Simulation summary

Calculations on Ti2MoPd (space group Fm-3m) with r2SCAN meta-GGA yield an optical absorption per unit volume of a small spherical particle in water between 400 and 700 nm of 8.8 μm²/μm³ and an optical absorption per unit volume of a small spherical particle in water between 700 and 1350 nm of 3.4 μm²/μm³.